film of crystalline Tc3Pt on HfO2, with 7 interfacial O atoms per nm² by r2SCAN meta-GGA (remark: a learned potential made the glass; this method failed its lab check) => effective work function (EWF) 5.314 eV
C49-TiSi2(010)/Si(001) interface with interstitial H, 1.69×10¹⁴ per cm² by HSE06 hybrid DFT (remark: another sort of site lies lower; an idealized interface; the same calculation in r2SCAN failed its lab check) => Schottky barrier height for electrons 0.58 eV, hole barrier height 0.57 eV
SiGe(110) covered by CrB by r2SCAN with HSE06 band edges (remark: this method failed its lab check) => electron injection barrier 0.59 eV, hole injection barrier 0.45 eV
La0.5Bi0.5Al0.5Sc0.5O3/BiScO3 heterojunction, pseudomorphic on BiScO3(001) by a dielectric-dependent hybrid+SOC (remark: this method failed a lab check: barrier for electrons) => conduction band step from La0.5Bi0.5Al0.5Sc0.5O3 to BiScO3 -0.090 eV
Ru(0001)/AlN(10−10) stack by r2SCAN+rVV10 => vertical distance across the interface 2.10 Å
R-3m Ba3V2O8(01-12) on Pnma YScO3(001) by r2SCAN+rVV10 => separation work 1.36 J/m^2, shortest nearest-neighbor distance across the interface 2.32 Å, interface dipole barrier -1.31 eV
AgInO2(01-12) deposited on BP(110) by r2SCAN+rVV10 with HSE06 band edges => valence band step from BP to AgInO2 -0.91 eV, conduction band step from BP to AgInO2 -1.24 eV
TlF3(010) on top of Mg2SiO4(100) by r2SCAN+rVV10 => separation work 1.23 J/m^2, shortest nearest-neighbor distance across the interface 2.02 Å, interface dipole barrier 2.03 eV
CuAlTe2(110) deposited on cubic CdS(110) by HSE06 hybrid DFT => valence band step from CdS to CuAlTe2 1.62 eV
SnO(001) on top of Sb2AsS2(20-1) by r2SCAN+rVV10 => separation work 0.33 J/m^2, shortest nearest-neighbor distance across the interface 3.34 Å, interface dipole barrier -0.27 eV
YPd3(100) on top of SrH2(011) by r2SCAN+rVV10 => shortest nearest-neighbor distance across the interface 1.70 Å, interface dipole barrier 2.18 eV
largely disordered Pb on amorphous HfO2 with 7 O/nm² between them by r2SCAN with HSE06 band edges (remark: a learned potential made the glass; doubtful) => hole injection barrier 3.14 eV